Computed values

Within optB86b-vdW on r2SCAN geometries, Os solute in Pt-Al compound PtAl₂ (space group Fm3̄m) (rich limits from the elemental reference phases or the onset of spontaneous vacancy formation, neglecting secondary compound phases) (remark: the same calculation in r2SCAN missed its lab check) is found to have a Q (V_Al mechanism, equilibrium, Pt-rich, from the most stable site) of 2.56 eV and an activation energy for Al-vacancy-mediated diffusion at equilibrium under Al-rich conditions, referenced to the most stable site of 7.18 eV.

Within RPBE on r2SCAN geometries, Os solute in Nb-Al compound NbAl₃ (space group I4/mmm) (rich limits from the elemental reference phases or the onset of spontaneous vacancy formation, neglecting secondary compound phases) (remark: the same calculation in r2SCAN missed its lab check) is found to have a Q (V_Al mechanism, equilibrium, Nb-rich, from the most stable site) of 2.65 eV and an activation energy for Al-vacancy-mediated diffusion at equilibrium under Al-rich conditions, referenced to the most stable site of 5.03 eV.

Os solute in Ru-Al compound RuAl (space group Pm3̄m) (rich limits from the elemental reference phases or the onset of spontaneous vacancy formation, neglecting secondary compound phases) was studied in PBEsol on r2SCAN geometries (remark: the same calculation in r2SCAN missed its lab check; this route is in doubt), where its Q (V_Al mechanism, equilibrium, Ru-rich, from the most stable site) equals 6.64 eV and its activation energy for Al-vacancy-mediated diffusion at equilibrium under Al-rich conditions, referenced to the most stable site equals 10.41 eV.

Pt solute in Sc-Al compound ScAl (space group Pm3̄m) (rich limits from the elemental reference phases or the onset of spontaneous vacancy formation, neglecting secondary compound phases) was studied in RPBE on r2SCAN geometries (remark: the same calculation in r2SCAN missed its lab check; this route is in doubt), where its Q (V_Al mechanism, equilibrium, Sc-rich, from the most stable site) equals 2.55 eV and its activation energy for Al-vacancy-mediated diffusion at equilibrium under Al-rich conditions, referenced to the most stable site equals 3.76 eV.

Within PBEsol on r2SCAN geometries, Sc solute in Ni-Al compound Ni₂Al₃ (space group P3̄m1) (rich limits from the elemental reference phases or the onset of spontaneous vacancy formation, neglecting secondary compound phases) (remark: the same calculation in r2SCAN missed its lab check; this route is in doubt) is found to have a Q (V_Al mechanism, equilibrium, Ni-rich, from the most stable site) of 2.61 eV and an activation energy for Al-vacancy-mediated diffusion at equilibrium under Al-rich conditions, referenced to the most stable site of 3.64 eV.

Li solute in Rh-Al compound RhAl (space group Pm3̄m) (rich limits from the elemental reference phases or the onset of spontaneous vacancy formation, neglecting secondary compound phases) was studied in PBEsol on r2SCAN geometries (remark: the same calculation in r2SCAN missed its lab check; may not be converged with the cell's size; this route is in doubt), where its Q (V_Al mechanism, equilibrium, Rh-rich, from the most stable site) equals 2.46 eV and its activation energy for Al-vacancy-mediated diffusion at equilibrium under Al-rich conditions, referenced to the most stable site equals 5.00 eV.